First-principles data

formula  symmetry  system  functional  remark  energy relative to the R-3m ordering with 40% unlike pairs [meV atom⁻¹]
Ca4As2ClI  R3m  R3m order with 20% unlike pairs  MACE-MPA-0 (machine-learned potential)  -  174.6
rhombohedral InBi2Te4  R3m  ordered R3m structure with 10% unlike-atom pairs  r2SCAN+D3(BJ)  -  17.40
rhombohedral GeBi2Te4  R3m  ordered R3m structure with 30% unlike-atom pairs  rev-vdW-DF2  -  7.589
SnIn2Se4  R3m  R3m order with 30% unlike pairs  SG4  doubtful: it includes the strain energy of another functional's geometry  1.610
rhombohedral Pb4S2SeTe  R3m  ordered R3m structure with 10% unlike-atom pairs  DFT-HSE06  doubtful: it includes the strain energy of another functional's geometry  -0.840
rhombohedral GeAs2Te4  R3m  ordered R3m structure with 20% unlike-atom pairs  rev-vdW-DF2  -  -2.966